Relaxed structures from a DFT study of Au on Si's site next to interstitial Mn in Si (Fd-3m)

They can include metastable forms and reference structures, such as a clean host or a free molecule. Learned potentials proposed many of the starting structures, and made any amorphous part.

A periodic cell (AuMnSi255, charge +1, net moment 3 μB), relaxed in DD-r2SCAN (8.5% exact exchange):
257
Lattice="-10.8755 10.8755 10.8755 10.8755 -10.8755 10.8755 10.8755 10.8755 -10.8755" pbc="T T T"
Si 9.516 9.516 -9.514
Si 10.876 8.159 -8.154
Si 8.157 10.876 -8.154
Si 9.515 6.798 -6.797
Si 6.799 9.515 -6.797
Si 10.877 5.44 -5.439
Si 8.159 8.156 -5.437
Si 5.44 10.872 -5.437
Si 5.487 16.232 -5.356
Si 4.079 4.078 -4.08
Si 14.955 4.081 -4.078
Si 6.793 6.797 -4.084
Si 12.238 6.801 -4.08
Si 4.078 9.514 -4.079
Si 9.518 9.518 -4.078
Si 6.798 12.231 -4.078
Si 4.066 14.918 -4.042
Si 5.436 2.719 -2.721
Si 16.311 2.722 -2.719
Si 8.149 5.434 -2.728
Si 13.596 5.447 -2.719
Si 5.437 8.155 -2.72
Si 10.884 8.159 -2.719
Si 2.72 10.872 -2.718
Si 8.159 10.874 -2.719
Si 5.444 13.573 -2.697
Si 2.723 16.312 -2.706
Si 4.08 1.362 -1.357
Si 1.359 4.084 -1.356
Si 6.793 4.078 -1.36
Si 12.244 4.065 -1.375
Si 4.077 6.797 -1.361
Si 9.502 6.807 -1.375
Si 6.795 9.518 -1.362
Si 1.361 14.955 -1.354
Si 4.074 12.224 -1.349
Si -0.001 0.002 0.004
Si 16.308 0 0.005
Si 2.716 2.72 0
Si 8.135 2.698 -0.006
Si 13.593 2.713 -0.001
Si 5.433 5.437 -0.002
Si 10.793 5.356 -0.049
Si 13.552 8.115 0.005
Si 2.716 8.157 -0.002
Si 8.15 8.155 -0.001
Si 5.437 10.871 0.005
Si 2.72 13.594 0.004
Si 0.016 16.33 0.003
Si 14.966 4.073 1.347
Si 12.146 6.709 1.291
Si 9.51 9.529 1.347
Si 4.079 -1.358 1.363
Si 9.516 -1.361 1.359
Si 6.786 1.349 1.363
Si 1.359 1.362 1.361
Si 12.236 1.353 1.357
Si 17.675 1.358 1.358
Si 9.479 4.042 1.371
Si -1.36 4.081 1.358
Si 4.076 4.079 1.359
Si 1.358 6.799 1.359
Si 6.79 6.799 1.357
Si 4.074 9.517 1.358
Si 1.358 12.236 1.36
Si 6.795 12.238 1.358
Si -1.335 14.979 1.359
Si 4.078 14.954 1.361
Si 1.369 17.683 1.364
Si 5.439 -2.719 2.721
Si 16.315 -2.721 2.719
Si 2.718 0.002 2.721
Si 8.156 -0.003 2.718
Si 13.599 -0.004 2.714
Si -0.001 2.721 2.72
Si 5.434 2.719 2.718
Si 10.874 2.707 2.715
Si 16.314 2.713 2.72
Si -2.719 5.447 2.717
Si 2.716 5.439 2.717
Si 8.144 5.437 2.715
Si 13.59 5.4 2.723
Mn 13.584 8.147 2.729
Si 0 8.161 2.715
Si 5.433 8.162 2.714
Si 10.837 8.153 2.723
Si 2.716 10.878 2.719
Si 8.15 10.877 2.72
Si -0.001 13.596 2.718
Si 5.437 13.596 2.721
Si -2.718 16.313 2.718
Si 2.72 16.314 2.721
Si 4.078 -4.077 4.08
Si 9.515 -4.078 4.078
Si 14.954 -4.079 4.077
Si 1.36 -1.359 4.08
Si 6.798 -1.36 4.08
Si 12.244 -1.363 4.069
Si -1.354 1.356 4.078
Si 4.077 1.361 4.08
Si 9.517 1.354 4.077
Si 14.956 1.353 4.077
Si -4.063 4.065 4.069
Si 1.359 4.078 4.078
Si 6.792 4.08 4.077
Si 12.221 4.065 4.092
Si -1.358 6.801 4.075
Si 4.074 6.807 4.069
Si 9.502 6.784 4.092
Si 1.358 9.517 4.077
Si 6.79 9.519 4.077
Si -1.366 12.231 4.072
Si 4.077 12.237 4.078
Si 1.359 14.954 4.079
Si 15.022 6.709 4.167
Si 12.146 9.585 4.167
Si 5.438 -5.432 5.441
Si 10.877 -5.437 5.436
Si 2.723 -2.714 5.438
Si 8.158 -2.718 5.439
Si 13.596 -2.721 5.437
Si 0.005 0 5.441
Si 5.441 0.004 5.437
Si 10.892 -0.003 5.421
Si -2.71 2.712 5.442
Si 2.719 2.721 5.439
Si 8.159 2.722 5.428
Si 13.598 2.707 5.439
Si 0.001 5.44 5.436
Si 10.869 5.432 5.444
Si 5.434 5.455 5.421
Si -2.719 8.159 5.429
Si 2.716 8.159 5.437
Si 8.144 8.161 5.439
Si -5.432 10.882 5.438
Si -0.004 10.876 5.432
Si 5.433 10.878 5.439
Si -2.719 13.594 5.431
Si 2.717 13.597 5.439
Si 13.59 8.153 5.476
Si 10.793 10.925 5.52
Si 9.516 -6.792 6.797
Si 6.793 -4.071 6.803
Si 12.235 -4.078 6.798
Si 4.081 -1.356 6.797
Si 9.541 -1.359 6.772
Si 1.366 1.356 6.803
Si 6.805 1.368 6.786
Si 12.236 1.354 6.796
Si -1.355 4.079 6.797
Si 4.078 4.104 6.772
Si 9.511 4.074 6.802
Si -4.063 6.807 6.811
Si 1.359 6.798 6.798
Si 6.792 6.799 6.796
Si 12.221 6.784 6.811
Si -6.785 9.529 6.803
Si -1.36 9.518 6.795
Si 4.076 9.516 6.797
Si 9.479 9.504 6.834
Si -4.074 12.24 6.799
Si 1.359 12.231 6.792
Si 6.793 12.236 6.798
Si -1.359 14.954 6.792
Si 8.198 0.011 8.115
Si 5.448 2.761 8.115
Si -0.005 13.587 8.147
Si 10.871 -8.147 8.164
Si 8.156 -5.431 8.157
Si 13.593 -5.438 8.154
Si 5.445 -2.697 8.166
Si 10.874 -2.718 8.155
Si 2.74 0.008 8.166
Si 0.006 2.719 8.157
Si 10.885 2.722 8.154
Si -2.71 5.434 8.164
Si 2.719 5.437 8.155
Si 8.159 5.448 8.154
Si -5.437 8.155 8.163
Si -0.001 8.156 8.154
Si 5.434 8.158 8.157
Si 10.874 8.161 8.169
Si -8.158 10.877 8.163
Si -2.719 10.874 8.154
Si 2.716 10.876 8.156
Si 8.135 10.882 8.178
Si 9.515 -9.515 9.52
Si 6.802 -6.798 9.511
Si 4.086 -4.069 9.526
Si 9.51 -4.071 9.52
Si 1.368 -1.351 9.526
Si 12.233 -1.36 9.515
Si 6.844 -1.322 9.469
Si -1.361 1.364 9.511
Si 4.115 1.407 9.469
Si 9.527 1.368 9.508
Si -4.078 4.078 9.52
Si 1.366 4.073 9.52
Si 6.805 4.089 9.508
Si -6.795 6.799 9.523
Si -1.354 6.797 9.52
Si 4.077 6.796 9.515
Si 9.517 6.799 9.521
Si -9.515 9.519 9.523
Si -4.076 9.518 9.518
Si 1.359 9.515 9.514
Si 6.786 9.513 9.527
Si -1.36 12.231 9.515
Si 4.08 12.233 9.514
Si 5.543 0.105 10.77
Si 8.156 -8.154 10.877
Si 5.443 -5.437 10.87
Si 10.872 -5.432 10.875
Si 8.147 -2.697 10.868
Si 0 0.006 10.87
Si 10.876 0.004 10.872
Si -2.717 2.719 10.877
Si 2.74 2.71 10.868
Si 8.198 2.761 10.865
Si -5.436 5.437 10.88
Si 0.005 5.435 10.875
Si 5.441 5.439 10.872
Si -8.152 8.162 10.88
Si -2.718 8.155 10.876
Si 2.718 8.155 10.874
Si 8.156 8.158 10.879
Si -5.443 10.871 10.876
Si -0.001 10.872 10.873
Au 4.194 -1.243 12.119
Si 6.787 -4.069 12.227
Si 9.516 -1.356 12.232
Si 1.368 1.35 12.227
Si 6.844 1.407 12.198
Si -1.358 4.078 12.234
Si 4.081 4.079 12.232
Si -4.077 6.797 12.236
Si 1.36 6.796 12.235
Si 6.798 6.796 12.236
Si 4.079 9.512 12.234
Si 5.433 -2.761 13.637
Si 2.676 -0.004 13.637
Si 8.147 0.008 13.573
Si 0.008 2.72 13.592
Si 5.445 2.71 13.573
Si -2.717 5.437 13.596
Si 2.723 5.438 13.59
Si 0.001 8.155 13.593
Si 6.787 -1.351 14.945
Si -1.373 1.375 14.944
Si 4.086 1.35 14.945
Si 6.793 4.073 14.947
Si -4.082 4.084 14.954
Si 1.363 4.081 14.95
Si -2.727 2.729 16.318
Si 2.721 2.72 16.305
Si 5.438 5.435 16.307
Si 1.369 1.375 17.686

A periodic cell (AuMnSi255, net moment 4 μB), relaxed in DD-r2SCAN (8.5% exact exchange):
257
Lattice="-10.8755 10.8755 10.8755 10.8755 -10.8755 10.8755 10.8755 10.8755 -10.8755" pbc="T T T"
Si 10.836 10.864 -10.837
Si 10.852 8.162 -8.139
Si 9.504 6.792 -6.785
Si 14.949 6.797 -6.787
Si 12.231 9.514 -6.792
Si 9.51 12.233 -6.796
Si 10.874 5.437 -5.432
Si 8.145 8.155 -5.43
Si 10.871 10.876 -5.436
Si 8.155 13.592 -5.437
Si 9.514 4.077 -4.077
Si 14.952 4.078 -4.075
Si 6.788 6.79 -4.076
Si 12.232 6.797 -4.074
Si 4.073 9.513 -4.074
Si 9.511 9.514 -4.077
Si 6.794 12.235 -4.077
Si 4.077 14.959 -4.078
Si 10.877 2.72 -2.719
Si 16.314 2.718 -2.72
Si 8.152 5.433 -2.718
Si 13.593 5.439 -2.717
Si 5.434 8.152 -2.717
Si 10.871 8.156 -2.717
Si 8.153 10.875 -2.718
Si 5.433 13.596 -2.721
Si 9.52 1.359 -1.358
Si 14.954 1.36 -1.36
Si 6.783 4.068 -1.369
Si 12.234 4.08 -1.357
Si 4.073 6.789 -1.364
Si 9.511 6.795 -1.359
Si 1.362 9.513 -1.364
Si 6.794 9.513 -1.36
Si 12.231 9.516 -1.357
Si 4.072 12.235 -1.364
Si 9.513 12.234 -1.36
Si 1.359 14.959 -1.36
Si 6.793 14.952 -1.363
Si 4.075 17.666 -1.361
Si 1.329 20.418 -1.291
Si 10.881 0.005 0.001
Si 16.313 -0.001 0
Si 2.709 2.69 -0.014
Si 8.168 2.733 -0.009
Si 13.595 2.72 -0.001
Si 19.034 2.713 -0.006
Si 5.432 5.43 -0.005
Si 10.878 5.444 0.001
Si 16.312 5.436 -0.003
Si 2.72 8.152 -0.003
Si 8.155 8.155 0.001
Si 5.427 10.873 -0.01
Si 10.872 10.876 0.002
Si 2.716 13.596 -0.004
Si 8.151 13.595 -0.002
Si 5.516 0.076 0.079
Si 2.615 18.969 0.085
Si 4.068 4.068 1.346
Si 6.781 12.233 1.344
Si 4.073 -1.366 1.391
Si 9.527 -1.356 1.361
Si 14.954 -1.358 1.361
Si 20.354 -1.357 1.386
Si 1.34 1.358 1.36
Si 6.872 1.403 1.435
Si 12.237 1.365 1.363
Si 17.671 1.359 1.358
Si 9.521 4.088 1.364
Si 14.952 4.08 1.358
Si 1.36 6.789 1.351
Si 6.793 6.793 1.356
Si 12.233 6.804 1.364
Si 4.077 9.513 1.357
Si 9.514 9.515 1.362
Si 1.36 12.235 1.357
Si 4.074 14.952 1.357
Si 1.31 17.596 1.438
Si 5.446 -2.726 2.73
Si 10.879 -2.718 2.719
Si 16.308 -2.72 2.724
Si 2.704 0.012 2.724
Si 13.594 0.002 2.721
Si 19.007 -0.001 2.741
Si -0.006 2.721 2.723
Si 5.428 2.733 2.731
Si 10.88 2.726 2.724
Si 16.31 2.716 2.714
Si 2.719 5.433 2.715
Si 8.158 5.445 2.721
Si 13.596 5.442 2.717
Si 0.007 8.155 2.709
Si 5.438 8.155 2.718
Si 10.883 8.168 2.729
Si 2.719 10.875 2.716
Si 8.134 10.877 2.697
Si 0 13.592 2.718
Si 5.434 13.595 2.714
Si 8.191 -0.009 2.754
Si 2.725 16.28 2.755
Si 9.481 12.239 4.044
Si 9.514 -4.073 4.078
Si 6.798 -1.356 4.09
Si 12.238 -1.359 4.081
Si 17.655 -1.36 4.093
Si 4.078 1.359 4.084
Si 9.536 1.368 4.099
Si 14.952 1.363 4.081
Si 1.36 4.077 4.077
Si 6.8 4.088 4.084
Si 12.235 4.092 4.083
Si 17.675 4.071 4.069
Si -1.348 6.792 4.067
Si 4.078 6.795 4.074
Si 9.518 6.808 4.081
Si 1.36 9.514 4.075
Si 6.798 9.515 4.077
Si -1.359 12.233 4.074
Si 4.077 12.234 4.076
Si 1.354 14.934 4.1
Si 6.788 14.956 4.076
Si 5.435 -5.436 5.441
Si 2.715 -2.716 5.443
Si 8.156 -2.718 5.443
Si 13.593 -2.724 5.439
Si 5.437 0.005 5.444
Si 10.886 -0.001 5.449
Si 16.301 0.001 5.447
Si 2.717 2.72 5.44
Si 8.16 2.726 5.443
Si 13.591 2.725 5.438
Si 0.005 5.437 5.437
Si 5.438 5.444 5.441
Si 16.306 5.428 5.418
Si 10.882 5.458 5.445
Si -2.702 8.162 5.415
Si 2.72 8.156 5.434
Si 8.166 8.168 5.446
Si -5.4 10.865 5.399
Si 0.001 10.876 5.434
Si 5.439 10.876 5.435
Si -2.716 13.597 5.433
Si 2.721 13.583 5.449
Si 8.148 13.6 5.43
Si -4.001 6.72 6.749
Si 9.478 -6.765 6.794
Si 6.781 -4.063 6.8
Si 12.231 -4.085 6.795
Si 4.073 -1.354 6.801
Si 9.518 -1.359 6.801
Si 1.363 1.354 6.797
Si 6.8 1.365 6.801
Si 12.239 1.363 6.802
Si -1.339 4.058 6.793
Si 4.08 4.08 6.797
Si 9.52 4.092 6.799
Si 1.362 6.797 6.795
Si 6.801 6.804 6.797
Si 12.238 6.836 6.801
Si -6.728 9.544 6.769
Si -1.355 9.514 6.794
Si 4.08 9.516 6.794
Si 9.531 9.536 6.798
Si -4.078 12.234 6.779
Si 1.359 12.229 6.802
Si 6.797 12.236 6.794
Si 13.581 5.45 8.144
Si -5.353 8.094 8.054
Si -2.715 10.888 8.143
Si -5.452 13.566 8.147
Si 8.132 -5.417 8.154
Si 13.59 -5.449 8.153
Si 5.428 -2.709 8.16
Si 10.876 -2.724 8.156
Si 2.716 0 8.16
Si 8.158 0.002 8.158
Si 13.592 -0.001 8.156
Si 0.01 2.708 8.159
Si 5.435 2.72 8.158
Si 10.875 2.725 8.154
Si -2.684 5.405 8.164
Si 2.72 5.439 8.157
Si 8.153 5.441 8.159
Si 0.005 8.159 8.154
Si 5.438 8.159 8.156
Si 10.886 8.184 8.183
Si 2.721 10.875 8.155
Si 8.157 10.879 8.157
Si 6.796 -6.797 9.515
Si 12.224 -6.818 9.496
Si 4.075 -4.076 9.518
Si 9.516 -4.083 9.513
Si 6.798 -1.358 9.517
Si 4.077 1.36 9.518
Si 9.518 1.363 9.515
Si 1.362 4.078 9.515
Si 6.795 4.08 9.515
Si -1.35 6.797 9.512
Si 4.079 6.799 9.514
Si 9.511 6.808 9.512
Mn -6.784 9.497 9.53
Si -4.047 9.51 9.512
Si 1.362 9.522 9.512
Si 6.797 9.519 9.514
Si -6.781 12.209 9.532
Si 10.881 -5.45 10.867
Si 2.717 -2.717 10.877
Si 8.16 -2.721 10.871
Si 5.436 -0.001 10.876
Si 10.884 0.001 10.865
Si 2.717 2.718 10.877
Si 8.15 2.716 10.873
Si -5.434 5.444 10.88
Si 0.003 5.44 10.874
Si 5.434 5.436 10.875
Si 10.854 5.427 10.869
Si -2.709 8.15 10.885
Si 2.721 8.167 10.867
Si 8.148 8.157 10.879
Si 9.515 -6.8 12.229
Si 6.797 -4.079 12.229
Si 4.075 -1.356 12.235
Si 9.53 -1.36 12.218
Si 1.356 1.361 12.236
Si 6.794 1.359 12.234
Si -1.363 4.081 12.227
Si 4.077 4.079 12.234
Si 9.505 4.071 12.238
Si -4.074 6.797 12.24
Si 1.362 6.813 12.219
Si 6.79 6.797 12.236
Si 8.157 -5.438 13.588
Si 5.441 -2.718 13.587
Si 2.718 0.004 13.596
Si 8.178 -0.001 13.57
Si -0.008 2.725 13.586
Si 5.431 2.713 13.597
Si -2.717 5.435 13.597
Si 8.149 5.437 13.596
Si 2.715 5.459 13.571
Si 6.823 -1.357 14.918
Si 1.355 4.111 14.916
Si 4.074 -4.066 14.95
Si 1.36 -1.34 14.97
Si 4.069 1.363 14.962
Si 6.791 4.076 14.953
Si 4.075 6.792 14.954
Si 2.744 -2.691 16.326
Si -0.034 0.038 16.28
Si 2.679 2.746 16.272
Si -0.007 5.439 16.307
Si 5.428 5.426 16.319
Si 1.281 1.443 17.594
Si 4.057 4.058 17.663
Au 2.602 0.049 18.917
Si -0.042 2.746 18.994
Si -1.352 1.362 20.384

A periodic cell (AuMnSi255, charge -1, net moment 5 μB), relaxed in DD-r2SCAN (8.5% exact exchange):
257
Lattice="-10.8755 10.8755 10.8755 10.8755 -10.8755 10.8755 10.8755 10.8755 -10.8755" pbc="T T T"
Si 10.853 8.162 -8.144
Si 9.505 6.793 -6.788
Si 5.426 5.427 -5.428
Si 10.871 5.435 -5.433
Si 8.147 8.156 -5.431
Si 8.159 13.589 -5.441
Si 9.509 4.077 -4.077
Si 14.953 4.078 -4.077
Si 6.791 6.793 -4.077
Si 12.233 6.798 -4.077
Si 9.515 9.516 -4.08
Si 6.796 12.234 -4.08
Si 4.078 14.957 -4.079
Si 5.443 2.726 -2.691
Si 10.872 2.72 -2.719
Si 16.317 2.719 -2.721
Si 13.593 5.438 -2.719
Si 8.168 5.453 -2.715
Si 5.435 8.154 -2.717
Si 10.88 8.165 -2.718
Si 2.718 10.874 -2.719
Si 8.155 10.875 -2.719
Si 5.435 13.594 -2.722
Si 4.077 1.386 -1.36
Si 9.513 1.36 -1.359
Si 6.807 4.098 -1.367
Si 12.233 4.079 -1.359
Si 4.075 6.792 -1.362
Si 9.524 6.809 -1.36
Si 6.795 9.514 -1.361
Si 4.073 12.235 -1.364
Si 1.358 14.957 -1.359
Si 6.795 14.951 -1.362
Si 4.073 17.665 -1.364
Si 10.875 0.003 -0.002
Si 2.746 2.726 0.006
Si 8.169 2.741 -0.005
Si 13.594 2.713 -0.008
Si 0.009 5.427 -0.011
Si 5.439 5.441 0.003
Si 10.881 5.447 0.001
Si 16.314 5.434 -0.004
Si 2.72 8.154 -0.002
Si 8.159 8.16 0.002
Si 5.428 10.874 -0.009
Si 2.715 13.594 -0.002
Si 8.153 13.594 -0.002
Si -0.007 21.723 0.006
Si 5.5 0.118 0.063
Si 2.6 18.969 0.063
Si 1.356 1.362 1.335
Si 14.952 4.07 1.348
Si 6.782 12.233 1.345
Si 4.073 -1.354 1.367
Si 9.519 -1.357 1.358
Si 14.955 -1.358 1.358
Si 20.371 -1.351 1.37
Si 6.869 1.404 1.432
Si 12.235 1.361 1.359
Si 17.676 1.358 1.354
Si 4.069 4.098 1.37
Si 9.525 4.089 1.364
Si 1.36 6.793 1.354
Si 6.796 6.801 1.36
Si 12.236 6.803 1.364
Si 4.076 9.514 1.358
Si 9.516 9.517 1.363
Si 1.357 12.234 1.359
Si 4.075 14.951 1.358
Si 1.314 17.6 1.432
Si 10.875 -2.717 2.716
Si 16.309 -2.721 2.723
Si 2.705 0.013 2.712
Si 13.594 0 2.718
Si 19.016 -0.004 2.731
Si 0.004 2.714 2.709
Si 5.432 2.741 2.732
Si 10.88 2.723 2.722
Si 16.313 2.713 2.71
Si 8.159 5.446 2.722
Si 13.598 5.426 2.704
Si 2.722 5.453 2.731
Si 0.006 8.156 2.71
Si 5.439 8.16 2.723
Si 10.885 8.168 2.73
Si 2.718 10.875 2.718
Si 8.136 10.88 2.699
Si -0.004 13.589 2.722
Si 5.435 13.594 2.716
Si 8.189 -0.004 2.753
Si 2.722 16.28 2.753
Si 4.075 -4.076 4.082
Si 9.514 -4.074 4.078
Si 1.358 -1.36 4.076
Si 6.795 -1.357 4.082
Si 12.236 -1.36 4.079
Si 17.661 -1.359 4.087
Si -1.359 1.358 4.072
Si 4.078 1.36 4.076
Si 9.536 1.364 4.099
Si 14.953 1.361 4.078
Si 1.36 4.077 4.072
Si 6.801 4.089 4.088
Si 12.236 4.085 4.079
Si 17.676 4.069 4.068
Si -1.351 6.793 4.068
Si 4.077 6.809 4.087
Si 9.519 6.806 4.082
Si 14.945 6.787 4.059
Si 1.357 9.516 4.078
Si 6.8 9.517 4.079
Si -1.367 12.234 4.079
Si 4.078 12.233 4.079
Si 9.487 12.232 4.05
Si 1.354 14.933 4.099
Si 6.792 14.955 4.078
Si 5.435 -5.434 5.438
Si 2.715 -2.716 5.438
Si 8.153 -2.717 5.438
Si 13.592 -2.723 5.438
Si -0.002 0 5.435
Si 5.435 0.003 5.438
Si 10.887 -0.001 5.45
Si 16.304 -0.001 5.443
Si 2.718 2.72 5.435
Si 8.159 2.723 5.443
Si 13.593 2.722 5.437
Si 0.004 5.435 5.434
Si 5.438 5.447 5.444
Si 10.88 5.448 5.443
Si 16.308 5.425 5.416
Si -2.707 8.162 5.416
Si 2.719 8.165 5.443
Si 8.167 8.168 5.448
Si -5.432 10.847 5.431
Si -0.004 10.876 5.437
Si 5.441 10.878 5.438
Si -2.73 13.59 5.443
Si 2.719 13.583 5.45
Si 9.487 -6.769 6.8
Si 6.782 -4.063 6.8
Si 12.233 -4.084 6.796
Si 4.073 -1.355 6.798
Si 9.516 -1.36 6.799
Si 14.949 -1.362 6.799
Si 1.364 1.354 6.795
Si 6.796 1.361 6.798
Si 12.24 1.362 6.803
Si -1.339 4.058 6.793
Si 4.078 4.079 6.796
Si 9.516 4.085 6.799
Si -4.006 6.725 6.752
Si 1.36 6.798 6.796
Si 6.801 6.803 6.799
Si 12.232 6.822 6.795
Si -1.363 9.516 6.797
Si 4.08 9.52 6.799
Si 9.537 9.527 6.798
Si -4.103 12.237 6.795
Si 1.356 12.23 6.803
Si 6.802 12.236 6.796
Si -5.376 8.094 8.039
Si 13.581 5.445 8.144
Si -2.727 10.889 8.144
Si 8.136 -5.417 8.152
Si 13.592 -5.447 8.155
Si 5.428 -2.709 8.158
Si 10.875 -2.723 8.155
Si 2.718 0.001 8.158
Si 8.155 0 8.157
Si 0.011 2.707 8.158
Si 5.429 2.713 8.157
Si 10.874 2.722 8.156
Si -2.686 5.404 8.161
Si 2.718 5.438 8.157
Si 8.141 5.426 8.161
Si 0 8.159 8.154
Si 5.44 8.159 8.158
Si 10.868 8.151 8.185
Si 2.72 10.876 8.156
Si 8.166 10.877 8.155
Si 6.8 -6.798 9.515
Si 12.235 -6.818 9.506
Si 4.076 -4.077 9.518
Si 9.516 -4.082 9.515
Si 1.361 -1.355 9.519
Si 6.795 -1.358 9.518
Si 12.236 -1.362 9.512
Si -1.36 1.358 9.516
Si 4.074 1.358 9.519
Si 9.515 1.361 9.516
Si 1.36 4.078 9.516
Si 6.785 4.07 9.515
Si -1.357 6.799 9.514
Si 4.079 6.798 9.515
Si 9.496 6.787 9.508
Mn -6.782 9.5 9.532
Si -4.071 9.521 9.511
Si 1.359 9.521 9.511
Si 6.802 9.519 9.514
Si 12.207 9.517 9.516
Si 4.08 12.233 9.512
Si 8.167 -8.166 10.865
Si 2.72 -2.716 10.879
Si 8.159 -2.721 10.872
Si 0 0.002 10.88
Si 5.435 -0.001 10.879
Si 10.88 -0.001 10.868
Si 2.716 2.719 10.88
Si 8.147 2.713 10.876
Si -5.438 5.442 10.876
Si -0.001 5.441 10.874
Si 5.433 5.434 10.877
Si 10.853 5.425 10.871
Si -2.723 8.157 10.876
Si 2.72 8.166 10.866
Si 8.153 8.154 10.878
Si 5.44 10.874 10.873
Si 9.519 -6.8 12.227
Si 6.796 -4.078 12.231
Si 4.075 -1.357 12.241
Si 9.524 -1.359 12.224
Si 1.358 1.361 12.241
Si 6.791 1.358 12.239
Si -1.361 4.079 12.231
Si 4.076 4.078 12.239
Si 9.505 4.069 12.239
Si -4.078 6.797 12.236
Si 1.361 6.812 12.22
Si 6.792 6.797 12.235
Si 8.159 -5.441 13.586
Si 5.44 -2.721 13.592
Si 2.717 0.002 13.604
Si 8.168 -0.004 13.579
Si -0.006 2.724 13.593
Si 5.426 2.709 13.605
Si -2.719 5.437 13.595
Si 8.148 5.435 13.598
Si 2.714 5.458 13.574
Si -5.438 8.157 13.591
Si 6.807 -1.351 14.934
Si 1.361 4.107 14.926
Si 1.36 -1.349 14.975
Si 4.067 1.359 14.975
Si 6.788 4.075 14.957
Si 4.076 6.794 14.955
Si 2.746 -2.725 16.307
Si -0.023 0.039 16.291
Si -2.721 2.724 16.308
Si 2.679 2.742 16.291
Si -0.006 5.439 16.308
Si 4.077 -1.359 17.646
Si 1.298 1.42 17.612
Si 4.067 4.057 17.674
Au 2.639 0.08 18.953
Si -0.023 2.742 18.993
Si -1.339 1.359 20.381
